Task: estimate the HSE06 result for wurtzite ZnO:Ge with 2.08% cation-site substitution and 2.08% of cation sites vacant for charge compensation (zero stress, single Zn46GeO48 SQS, monodomain state) (remark: the same calculation in r2SCAN+rVV10 missed its lab check).
Answer: piezoelectric strain constant d33 10.3 pm/V, piezoelectric strain constant d31 -5.0 pm/V, piezoelectric strain constant d15 -10.1 pm/V and substrate-clamped piezoelectric response d33,f along c 5.60 pm/V